First-principles data

Compound  Space group  Functional  Remark  ΔH_mix relative to Ti3Te (Pm-3n) and Ti3Se (Pm-3n) [meV atom⁻¹]
Ti6TeSe  Pm-3  MS2  doubtful: it includes the strain energy of another functional's geometry  13.50